First-principles data

Task: estimate the r2SCAN ΔSCF on HSE06 geometries result for a Si atom (bonded to 1 O at 1.64 Å and 3 Si at 2.30 to 2.37 Å; bonded to the added O; 0.8 Å into the Si from the interface) at a Si dangling bond (backed by three Si, a centre of the Pb family) with added OH (charge 0; 0.3 Å into the Si from the interface) in a stack of atomistic model 3 of SiO2 on the (001) surface of silicon (remark: atoms' shifts narrowly missed their lab check; one small model of the interface; includes a wider rearrangement of the stack; atoms move off their sites; the frozen core made Si's shifts 12% too large in test molecules).
Answer: binding-energy shift of the Si 2p photoemission line from its mean position in the defect-free Si interior 0.57 eV